Calculated properties

## Al3Hf in I4/mmm, randomly placed Al atoms on Hf sites, D022 structure, 6.2 per 100 lattice sites, or 25% of the Hf sites
DFT (PBEsol) results
shortest distance from Hf to the nearest Hf: 3.79 Å
shortest distance from Hf to the nearest Al: 2.73 Å
shortest distance from Al to the nearest Al: 2.73 Å